PET-OMat-S (machine-learned potential) predicts that tetragonal La6AlSn in P4/mmm has a lowest optical phonon at the zone centre (negative if imaginary) of 37.53 cm⁻¹.
DFT (PBE) predicts that WC-type niobium nitride in P-6m2 (-2.4% biaxial strain in the (0001) plane) has a lowest optical phonon at the zone centre (negative if imaginary) of 533.0 cm⁻¹.
PBE+D3(BJ) predicts that orthorhombic SiSe2 (silicon diselenide) in Ibam (-0.75% biaxial strain in the (100) plane) has a lowest optical phonon at the zone centre (negative if imaginary) of 56.57 cm⁻¹, a mean electronic relative permittivity of 5.702 and a long-wavelength refractive index (mean over directions) of 2.388.
SevenNet-0 (machine-learned potential) predicts that trigonal Cd2SeTe in P3m1 has a lowest optical phonon at the zone centre (negative if imaginary) of 32.87 cm⁻¹.
PET-OMAD-S (machine-learned potential) predicts that a sheet of PbCl2 (lead chloride) has a lowest optical phonon at the zone centre (negative if imaginary) of 83.00 cm⁻¹.
PBE+D3(BJ) gives InGa3Se3S in P3m1 (at 3 GPa) a lowest optical phonon at the zone centre (negative if imaginary) of 32.95 cm⁻¹.
PET-OMat-S+D3(BJ) (machine-learned potential) gives WZ gallium arsenide (+1.2% biaxial strain in the (0001) plane) a lowest optical phonon at the zone centre (negative if imaginary) of 49.94 cm⁻¹.
PET-OMAD-S (machine-learned potential) predicts that orthorhombic KAlSTe in Pmm2 has a lowest optical phonon at the zone centre (negative if imaginary) of 61.60 cm⁻¹.
SevenNet-l3i5 (machine-learned potential) predicts that orthorhombic Sn2GeSiO8 in Cmm2 has a lowest optical phonon at the zone centre (negative if imaginary) of 146.0 cm⁻¹.
GFN1-xTB (tight binding) gives orthorhombic SiGe in Pmma (at 1.5 GPa) a lowest optical phonon at the zone centre (negative if imaginary) of 76.01 cm⁻¹.
GFN1-xTB (tight binding) predicts that hexagonal NbMoSe2S2 in P-6m2 has a lowest optical phonon at the zone centre (negative if imaginary) of 10.33 cm⁻¹.
r²SCAN+D3(BJ) gives GeI4 in P-43m a lowest optical phonon at the zone centre (negative if imaginary) of 41.65 cm⁻¹.